DFT results

Hf$_3$ZrO$_8$ (space group P1) was studied in revPBE (remark: doubtful: it includes the strain energy of another functional's geometry), where its enthalpy of mixing ΔH$_{mix}$ from the P21/c end members HfO$_2$ and ZrO$_2$ equals 0.409 meV/atom. Within DFT-PBE, hafnium zirconate (space group Pc) is found to have an enthalpy of mixing ΔH$_{mix}$ from the P21/c end members HfO$_2$ and ZrO$_2$ of 0.922 meV/atom.